Computed values

- Ni1 Rh9 V2 (P4/mmm, tetragonal): r²SCAN mean Bader charge (V) 1.30 e, mean Bader charge (Ni) 0.23 e, mean Bader charge (Rh) -0.31 e
- NbS (Pnma): r²SCAN (remark: metallic, and in good metals electrons carry most of the heat) bulk over shear modulus 1.65, longitudinal sound speed 6.04 km/s, transverse sound speed 3.50 km/s, mean sound speed 3.88 km/s, Debye temperature 458 K, minimum lattice thermal conductivity 1.1 W/(m K)
- C14H16O4Se (C2/c): r2SCAN+rVV10 electrons per atom (filled shells, C 2p) 2.8, band centre from the valence band top (filled shells, C 2p) -4.13 eV, electrons per atom (filled shells, H 1s) 0.7, band centre from the valence band top (filled shells, H 1s) -4.19 eV, electrons per atom (filled shells, O 2p) 4.6, band centre from the valence band top (filled shells, O 2p) -2.93 eV
- La2 P1 Pd2 Sb1 (P-6m2, hexagonal): r²SCAN permittivity at 633 nm (ε1) 5.5, permittivity at 633 nm (ε2) 18